First-principles data

When TiNbAl6 [Cmmm] (-1% uniaxial strain along [100]) is calculated with LDA (VWN), the mean density of states in a window of roughly ±0.2 eV centred on EF is 0.317 states/eV per atom.
When VSnSe4 [#164] is calculated with r2SCAN+rVV10, the mean density of states in a window of roughly ±0.2 eV centred on EF is 0.444 states/eV per atom, the spin polarisation in the vicinity of the Fermi level is 71.62 % and the largest local spin magnetic moment μ_spin is 1.538 Bohr magnetons.
We ran PBE+D3(BJ) on hexagonal close-packed zinc (under uniaxial strain of +2% in the [0001] direction, other dimensions fixed) and found that its mean density of states in a window of roughly ±0.2 eV centred on EF is 0.187 states/eV per atom and its uniaxial tensile stress (negative in compression) is 2.301 GPa.
When NaSb [P4/mmm] (+1% biaxial strain in the (001) plane) is calculated with PBEsol, the mean density of states in a window of roughly ±0.2 eV centred on EF is 0.321 states/eV per atom, the average Fermi velocity is 11.57 10⁵ m/s, the E(ε) − E(0) is 1.060 meV/atom and the mean in-plane stress (negative in compression) is 0.993 GPa.
When face-centered cubic ruthenium is calculated with WC+SOC, the mean density of states in a window of roughly ±0.2 eV centred on EF is 1.092 states/eV per atom and the average Fermi velocity is 6.651 10⁵ m/s.
We ran PBEsol on NiAgAl2 [R3m] (+3% biaxial strain in the (0001) plane, other dimensions held) and found that its mean density of states in a window of roughly ±0.2 eV centred on EF is 0.519 states/eV per atom, its average Fermi velocity is 5.179 10⁵ m/s and its mean in-plane stress (negative in compression) is 6.452 GPa.
When ZnSnN2 (zinc tin nitride) [#46] is calculated with SCAN (remark: doubtful), the mean density of states in a window of roughly ±0.2 eV centred on EF is 0.026 states/eV per atom.
We ran r2SCAN on AuGaTe2 [#164] and found that its mean density of states in a window of roughly ±0.2 eV centred on EF is 0.430 states/eV per atom and its average Fermi velocity is 7.350 10⁵ m/s.
When ordered Hf0.75Ti0.25C [#65] ([010]–[100] shear strain: +4.5%) is calculated with WC, the mean density of states in a window of roughly ±0.2 eV centred on EF is 0.146 states/eV per atom.
When Pt2Si [P63/mmc] (at 20 GPa) is calculated with PBEsol, the mean density of states in a window of roughly ±0.2 eV centred on EF is 0.447 states/eV per atom.
We ran WC on cubic BaPbO3 [Pm-3m] (remark: doubtful) and found that its mean density of states in a window of roughly ±0.2 eV centred on EF is 0.159 states/eV per atom.
We ran PBEsol on B2 AuCd [#221] (+2.4% (001) biaxial strain) and found that its mean density of states in a window of roughly ±0.2 eV centred on EF is 0.245 states/eV per atom and its average Fermi velocity is 14.96 10⁵ m/s.